formula & symmetry & system & method & theoretical smallest direct gap [eV] \\
\hline
monoclinic LuTaSe$_4$ (lutetium tantalum selenide) & P2/c & at 1 GPa & HSE12s & 1.202 \\
monoclinic C$_4$H$_8$N$_2$S$_2$ & C2/c & at 6 GPa & PBEsol+D3(BJ) & 3.519 \\